Calculated properties

AgAl (P-6m2), silicon on the aluminum site, under -0.8% of biaxial strain in the (0001) plane, 8.33% Si by DFT-LDA → a-axis length 2.874 Å, unit-cell parameter c 4.366 Å, ⟨dNN⟩ (dopant site, 12-fold coordination) 2.804 Å, relative change in volume per atom 0.084 %
ordered AlP0.25As0.5Sb0.25 (R3m), germanium on the antimony site, 1 in 4 by HSE06 hybrid DFT → calculated largest energy gap near the Fermi level 0.684 eV, calculated electronic gap between occupied and empty levels 0.000 eV
AlAsO4 (I-4) by GGA-PBE → average electron effective mass 0.59 mₑ
CGe2Si (P-4m2), neutral carbon on the silicon site, 32-atom cell by GGA-PBE → electronic density of states near the Fermi level (within about 0.4 eV) 0.052 states/eV per atom
Br2Cs2I4Sn(110) (Imm2), 6.9 Å film by GGA-PBE → average nearest-neighbour interatomic distance 3.025 Å, slab thickness between the outermost nuclei 3.475 Å, minimum atomic pair distance r_min 2.676 Å
ordered Rb0.5K0.5WO3 (Fm-3m) by r2SCAN meta-GGA → electronic density of states near the Fermi level (within about 0.4 eV) 0.203 states/eV per atom
Cu3Ni (Pm-3m), (111) surface, 8.2 Å film by BLYP → electronic density of states near the Fermi level (within about 0.2 eV) 0.470 states/eV per atom
wurtzite GaP(10-10), 6.6 Å film by GGA-PBEsol → average nearest-neighbour interatomic distance 2.296 Å, slab thickness between the outermost nuclei 4.886 Å, minimum atomic pair distance r_min 2.257 Å